DFT (r2SCAN) predicts that Sc₈ZrN₆ [#148] has a r2SCAN work of adhesion to Cu(111) of 3.34 J m⁻², a r²SCAN-calculated excess energy per unit area of the interface with Cu(111) of -0.20 J m⁻² and a r2SCAN wetting ratio with Cu(111) of 1.07.
DFT (r2SCAN) predicts that Mg₅Ni₉P₇ [#174] has a r2SCAN work of adhesion to Cu(111) of 2.57 J m⁻² and a r2SCAN wetting ratio with Cu(111) of 0.818.
DFT (r2SCAN) predicts that CrB-type ScSi [Cmcm] has a r2SCAN work of adhesion to Cu(111) of 1.96 J m⁻², a r²SCAN-calculated excess energy per unit area of the interface with Cu(111) of 0.82 J m⁻² and a r2SCAN wetting ratio with Cu(111) of 0.626.
DFT (r2SCAN) predicts that Mg₂Ir₅BeB₂ [#127] has a r2SCAN work of adhesion to Cu(111) of 3.54 J m⁻² and a r2SCAN wetting ratio with Cu(111) of 1.128.
DFT (r2SCAN) predicts that ScAu2Al [Fm-3m] has a r2SCAN work of adhesion to Cu(111) of 2.45 J m⁻².
DFT (r2SCAN) gives Sc₃TiN₄ [#65] a r2SCAN work of adhesion to Cu(111) of 1.27 J m⁻².
DFT (r2SCAN) predicts that SrNi5P2 [Immm] has a r2SCAN work of adhesion to Cu(111) of 2.20 J m⁻², a r²SCAN-calculated excess energy per unit area of the interface with Cu(111) of 0.68 J m⁻² and a r2SCAN wetting ratio with Cu(111) of 0.702.
DFT (r2SCAN) predicts that Sc₂Pd₃ [#63] has a r2SCAN work of adhesion to Cu(111) of 2.35 J m⁻² and a r2SCAN wetting ratio with Cu(111) of 0.748.
DFT (r2SCAN) predicts that ScTaN₂ [#194] (partner: Cu(111), face: (0 0 1)) has a r2SCAN work of adhesion to Cu(111) of 1.89 J m⁻².
DFT (r2SCAN) gives Hf2ZrC3 [P-3m1] a r2SCAN work of adhesion to Cu(111) of 2.05 J m⁻².
DFT (r2SCAN) predicts that ScZrN₂ [#123] has a r2SCAN work of adhesion to Cu(111) of 1.61 J m⁻² and a r2SCAN wetting ratio with Cu(111) of 0.51.
DFT (r2SCAN) gives HfTi3 [P63/mmc] a r2SCAN work of adhesion to Cu(111) of 3.16 J m⁻², a r²SCAN-calculated excess energy per unit area of the interface with Cu(111) of 0.54 J m⁻² and a r2SCAN wetting ratio with Cu(111) of 1.009.